compound & symmetry & system & functional & remark & substitution energy [eV] \\
\hline
Ga₇MgBa₂ & P4̄m2 & tin incorporated on the magnesium sublattice (Sn_Mg), 1 in 4 & PBEsol & - & -0.2 \\
Ga₄In₂BP₇ & Cm & lead incorporated on the indium sublattice (Pb_In) (site 2 of 2), 1 in 4 & WC & doubtful: it includes the strain energy of another functional's geometry & 1.8 \\
fischesserite AuAg₃Se₂ & - & bismuth incorporated on the selenium sublattice (Bi_Se), 1 in 8 & optB88-vdW & doubtful: it includes the strain energy of another functional's geometry & 0.9 \\
L12 TiAl3 & Pm-3m & Co substituting for Ti, 1 in 8 & r2SCAN & - & 1.5 \\
PtNa₂S₂ & Cmc2₁ & tellurium incorporated on the sulfur sublattice (Te_S) (7-fold site), 1 in 12 & SevenNet-0 (machine-learned potential) & - & 0.7 \\
SbSeCl & P6₃mc & tellurium incorporated on the selenium sublattice (Te_Se), 1 in 18 & rVV10 & - & 0.2 \\
lead diselenide & I4/mcm & hafnium incorporated on the lead sublattice (Hf_Pb), 1 in 8 & revTPSS & doubtful: it includes the strain energy of another functional's geometry & -1.1 \\
SnFe₃Mg₂ & R3̄m & lead incorporated on the magnesium sublattice (Pb_Mg), 1 in 8 & r2SCAN & doubtful: it includes the strain energy of another functional's geometry & 0.8 \\
Sn₂Cd₂AsSb₃ & C2 & aluminum incorporated on the cadmium sublattice (Al_Cd), 1 in 8 & r2SCAN & doubtful & 0.2 \\
Ga₂CuInO₄ & P1̄ & sulfur incorporated on the oxygen sublattice (S_O) (site 2 of 4), 1 in 16 & r2SCAN+rVV10 & doubtful: it includes the strain energy of another functional's geometry & 2.3 \\
Pd₃IrSc₂Si₄ & C222 & nickel incorporated on the palladium sublattice (Ni_Pd) (4-fold site), 1 in 9 & r2SCAN & - & 0.0 \\
antimony telluroiodide & C2/m & bromine incorporated on the tellurium sublattice (Br_Te), 1 in 12 & SevenNet-0+D3(BJ) (machine-learned potential) & - & -0.8 \\